Within r²SCAN, Sc₄FeAl₃ (space group Im3̄m) is found to have a volume of 18.7 Å³ per atom.

AgGa₃P₂Se₂ (space group P4̄m2) was studied in HSE, where its complexity factor of the holes in HSE06 equals 1.1, its hole mass in HSE06, in the lightest direction equals 0.68 mₑ, its hole mass in HSE06, in the heaviest direction equals 0.99 mₑ, its least vertical distance from the holes' band to the next, near its edge, in HSE06 equals 0.05 eV, its assured complexity factor of the holes in HSE06 equals 1.1 and its assured density-of-states mass of the holes in HSE06 equals 0.80 mₑ.

Within HSE, Mg₃HgTe₄ (space group P4̄3m) is found to have an energy of formation of -0.85 eV per atom.

Sc₂GeCl₂ (space group R3̄m) was studied in r²SCAN+D4, where its bulk modulus equals 29 GPa.